Calculations on the band of the bend of OH bonded to Si (mixed with the Si-O stretch of OH bonded to Si; one mode per cell) at the reacting site after the step O-MoCl4* + N2H4 → O-MoCl3(NHNH2)* + HCl (earlier: MoCl5 binds at O-H and loses Cl as HCl) on low-cristobalite SiO2(101) (single-silanol coverage: 4.9 nm⁻²) (slab model with a cell area of 1.6 nm²) with DFT (PBEsol) (remark: not checked against measurements; the product may have lower forms) yield an IR intensity per cell with the field normal to the surface of 14 km/mol.